## FeBa2O4 (space group P2_1/c)
r2SCAN+U results
magnetic moment: 0.00 μB per atom

## HgAg2GeTe4 (space group I-4)
r2SCAN + SOC results
remark: The undoped crystal's own electrons and holes change the coefficient by 10 μV/K or more up to 10¹⁹ per cm³ at 300 K, up to 10¹⁹ at 600 K and up to 10²⁰ at 900 K, and the second set's often at heavier doping and lower temperature too. Those values, of which some even have their sign reversed, hang on the gap, and on giving electrons and holes the same relaxation time. r2SCAN usually makes a gap too narrow. HSE06 gives these bands a gap of 0.33 eV
undoped Seebeck coefficient (a, 300 K): -70 μV/K
undoped Seebeck coefficient (a, 600 K): -78 μV/K
undoped Seebeck coefficient (a, 900 K): -69 μV/K
undoped Seebeck coefficient (c, 300 K): -62 μV/K
undoped Seebeck coefficient (c, 600 K): -51 μV/K
undoped Seebeck coefficient (c, 900 K): -3 μV/K

## AlHg2CuSe4 (space group I-4)
r2SCAN+rVV10 results
rms displacement at 298 K (Se, c): 0.122 Å
rms displacement at 298 K (Se, perpendicular to c): 0.117 Å

## Ba5Er8Zn4O21 (space group I4/m)
r2SCAN results
highest phonon frequency: 616 cm-1
highest longitudinal phonon frequency at gamma: 610 cm-1
mean phonon frequency: 274 cm-1
Debye temperature of the mean phonon frequency: 526 K
widest phonon gap: 0 cm-1
zero point energy: 51.0 meV/atom